DFT results

1. MnAlO2 (R-3m): DFT (r2SCAN) mean atomic volume 10.2 Å³/atom
2. NiIrCl5 (C2/m): r2SCAN+U+rVV10 calculated energy band gap 1.87 eV
3. In2C (P-1): DFT (r2SCAN) magnetic moment 0.00 Bohr magnetons per atom
4. VCrGaN (Pmma): DFT (r2SCAN) bulk modulus B 150 GPa
5. beryllium monoxide (P6_222): DFT (r2SCAN) density ρ 3.22 g cm⁻³, energy relative to competing phases 446 meV per atom, energy of cohesion 5.85 eV atom⁻¹; vs lab value: BeO (P63mc): density = 3.01 g/cm³ (theoretical density), cohesive energy = 6.09 eV per atom
6. GeSb2Se7 (P-1): r2SCAN+rVV10 E_f -0.15 eV atom⁻¹
7. CsCeCl3 (Pnma): r2SCAN+U E(lowest non-altermagnetic order) − E(lowest altermagnetic order) -39.8 meV per magnetic atom
8. (110) palladium(II) disulfate surface (I4/m): r2SCAN+rVV10 surface energy σ 0.12 J/m²